Relaxed structures from a DFT study of CO adsorbed on zinc-blende ZnS(110), with one H2S for each top Zn, a third of them split into SH and H

They can include metastable forms and reference structures, such as a clean host or a free molecule. Learned potentials proposed many of the starting structures, and made any amorphous part.

A slab (CH12OS36Zn30), relaxed in r2SCAN+rVV10 with the first 24 atoms held:
80
Lattice="11.3905 0 0 0 10.7391 0 0 0 27" pbc="T T F"
S 1.895 3.932 5.009
S 5.694 3.935 5.002
S 9.492 3.94 5
S 1.895 9.301 5.009
S 5.688 9.309 5
S 9.487 9.304 5.002
Zn 0.001 4.998 5.58
Zn 3.793 4.993 5.576
Zn 7.592 4.996 5.572
Zn 3.789 10.368 5.58
Zn 7.589 10.366 5.572
Zn 11.387 10.363 5.576
Zn 5.689 2.686 6.943
Zn 9.492 2.686 6.937
Zn 5.689 8.055 6.937
Zn 9.491 8.056 6.943
Zn 1.89 2.691 6.958
Zn 1.901 8.06 6.958
S 3.791 1.343 7.074
S 7.591 1.341 7.067
S 11.386 1.336 7.069
S -0.001 6.712 7.073
S 3.794 6.706 7.069
S 7.59 6.71 7.067
S 1.894 4.002 8.926
S 5.708 4.016 8.899
S 9.491 3.998 8.919
S 1.879 9.382 8.911
S 5.69 9.364 8.914
S 9.489 9.358 8.931
Zn 3.79 5.347 8.977
Zn 7.615 5.369 8.977
Zn 11.384 5.356 8.987
Zn 3.799 10.713 8.974
Zn 7.593 10.714 8.972
Zn 11.36 10.736 8.98
Zn 5.689 2.611 10.731
Zn 1.894 7.963 10.734
S 3.781 1.334 10.841
S 11.381 1.369 10.84
S 7.595 6.735 10.847
S 7.601 1.316 10.864
Zn 1.9 2.748 10.896
Zn 9.466 2.732 10.879
S 3.802 6.69 10.858
S 11.379 6.665 10.903
Zn 5.68 8.096 10.873
Zn 9.52 8.085 10.892
S 5.607 4.139 12.558
S 1.976 9.505 12.557
Zn 11.307 10.707 12.646
Zn 11.361 5.139 12.699
Zn 7.671 5.334 12.666
Zn 7.655 10.565 12.653
Zn 4.021 0.098 12.791
Zn 3.52 5.424 12.809
S 5.741 9.323 12.816
S 1.854 3.877 12.873
S 9.417 3.914 12.856
S 9.554 9.288 12.868
H 5.526 3.312 13.623
H 2.013 8.687 13.63
H 6.898 7.797 14.013
H 8.225 2.322 14.13
H 4.24 7.736 14.149
H 10.862 7.647 14.199
H 6.411 1.567 14.65
S 7.721 1.186 14.707
S 0.206 1.278 14.683
H 1.585 1.348 14.679
S 3.913 1.415 14.659
S 3.632 6.673 14.718
S 7.388 6.691 14.666
H 1.253 6.831 14.711
S 11.314 6.492 14.757
H 6.111 6.293 14.939
H 0.203 0.178 15.462
H 4.314 0.437 15.493
C 2.152 9.248 16.438
O 2.89 9.229 17.289

A slab (CH12OS36Zn30), relaxed in r2SCAN+rVV10 with the first 24 atoms held:
80
Lattice="11.3905 0 0 0 10.7391 0 0 0 27" pbc="T T F"
S 1.895 3.932 5.009
S 5.694 3.935 5.002
S 9.492 3.94 5
S 1.895 9.301 5.009
S 5.688 9.309 5
S 9.487 9.304 5.002
Zn 0.001 4.998 5.58
Zn 3.793 4.993 5.576
Zn 7.592 4.996 5.572
Zn 3.789 10.368 5.58
Zn 7.589 10.366 5.572
Zn 11.387 10.363 5.576
Zn 5.689 2.686 6.943
Zn 9.492 2.686 6.937
Zn 5.689 8.055 6.937
Zn 9.491 8.056 6.943
Zn 1.89 2.691 6.958
Zn 1.901 8.06 6.958
S 3.791 1.343 7.074
S 7.591 1.341 7.067
S 11.386 1.336 7.069
S -0.001 6.712 7.073
S 3.794 6.706 7.069
S 7.59 6.71 7.067
S 1.891 4.005 8.924
S 5.707 4.022 8.896
S 9.493 3.996 8.921
S 1.886 9.38 8.91
S 5.691 9.356 8.92
S 9.486 9.36 8.932
Zn 3.788 5.35 8.978
Zn 7.619 5.37 8.979
Zn 11.381 5.362 8.989
Zn 3.803 10.716 8.978
Zn 7.587 10.712 8.962
Zn 11.366 10.728 8.977
Zn 5.675 2.643 10.744
Zn 1.9 7.975 10.745
S 0 1.349 10.844
S 3.785 1.337 10.847
S 7.59 1.335 10.838
Zn 1.898 2.735 10.881
Zn 9.487 2.723 10.877
S 3.804 6.687 10.863
S 7.605 6.716 10.863
S 11.373 6.684 10.898
Zn 5.687 8.077 10.876
Zn 9.508 8.096 10.898
S 5.623 4.144 12.595
S 1.968 9.502 12.572
Zn 7.618 10.553 12.568
Zn 11.326 5.159 12.681
Zn 7.722 5.285 12.67
Zn 11.308 10.725 12.694
Zn 4.02 0.092 12.797
S 1.855 3.923 12.834
Zn 3.551 5.459 12.844
S 5.734 9.305 12.824
S 9.449 3.848 12.874
S 9.526 9.324 12.872
H 5.564 3.272 13.629
H 2.078 8.639 13.614
H 0.721 2.445 14.016
H 6.737 7.614 14.122
H 10.778 7.641 14.199
H 4.261 7.745 14.219
C 7.664 1.066 14.357
S 7.604 6.692 14.642
S 0.221 1.339 14.674
S 3.954 1.376 14.675
S 11.268 6.496 14.744
S 3.51 6.74 14.718
H 1.197 6.877 14.682
H 1.503 0.948 14.937
H 6.638 5.957 15.264
O 7.774 1.502 15.387
H 4.528 0.451 15.465
H 4.651 3.634 15.926
S 5.39 4.412 16.742
H 6.158 3.37 17.105

A slab (H12S36Zn30), relaxed in r2SCAN+rVV10 with the first 24 atoms held:
78
Lattice="11.3905 0 0 0 10.7391 0 0 0 27" pbc="T T F"
S 1.895 3.932 5.009
S 5.694 3.935 5.002
S 9.492 3.94 5
S 1.895 9.301 5.009
S 5.688 9.309 5
S 9.487 9.304 5.002
Zn 0.001 4.998 5.58
Zn 3.793 4.993 5.576
Zn 7.592 4.996 5.572
Zn 3.789 10.368 5.58
Zn 7.589 10.366 5.572
Zn 11.387 10.363 5.576
Zn 5.689 2.686 6.943
Zn 9.492 2.686 6.937
Zn 5.689 8.055 6.937
Zn 9.491 8.056 6.943
Zn 1.89 2.691 6.958
Zn 1.901 8.06 6.958
S 3.791 1.343 7.074
S 7.591 1.341 7.067
S 11.386 1.336 7.069
S -0.001 6.712 7.073
S 3.794 6.706 7.069
S 7.59 6.71 7.067
S 1.893 4.001 8.925
S 5.709 4.016 8.9
S 9.491 3.996 8.921
S 1.879 9.383 8.91
S 5.69 9.365 8.912
S 9.489 9.359 8.931
Zn 3.789 5.346 8.977
Zn 7.617 5.369 8.977
Zn 11.384 5.356 8.987
Zn 3.799 10.713 8.973
Zn 7.593 10.715 8.972
Zn 11.36 10.738 8.982
Zn 5.69 2.614 10.733
Zn 1.894 7.96 10.73
S 3.781 1.337 10.838
S 11.383 1.366 10.847
S 7.597 6.736 10.845
S 7.601 1.317 10.865
Zn 9.467 2.731 10.882
Zn 1.9 2.75 10.898
S 3.803 6.689 10.857
S 11.378 6.664 10.903
Zn 5.68 8.094 10.869
Zn 9.521 8.088 10.892
S 5.603 4.143 12.561
S 1.977 9.497 12.557
Zn 11.356 5.138 12.699
Zn 7.669 5.334 12.662
Zn 7.654 10.565 12.652
Zn 11.309 10.706 12.658
Zn 4.018 0.093 12.782
Zn 3.514 5.435 12.818
S 5.741 9.323 12.81
S 1.852 3.882 12.873
S 9.412 3.912 12.858
S 9.553 9.29 12.869
H 5.541 3.321 13.63
H 2.05 8.657 13.614
H 6.878 7.792 14.011
H 8.193 2.319 14.146
H 4.245 7.748 14.14
H 10.84 7.642 14.178
S 7.702 1.175 14.715
S 0.234 1.288 14.683
H 1.62 1.347 14.676
S 3.891 1.402 14.655
H 6.387 1.539 14.664
S 3.611 6.702 14.713
S 7.385 6.693 14.664
H 1.236 6.844 14.704
S 11.299 6.498 14.753
H 6.117 6.281 14.95
H 0.215 0.213 15.496
H 4.205 0.399 15.497
